First-principles data

tetragonal technetium carbide (TcC) (I4₁md); r2SCAN meta-GGA; net magnetic moment μ 0.00 μB per atom
orthorhombic ScZr₂C₃ (Immm), spin-orbit: if heavy; r2SCAN meta-GGA; r2SCAN resistivity of a square wire of width 8 nm at room temperature, including any spin-orbit correction 15.9 micro-ohm cm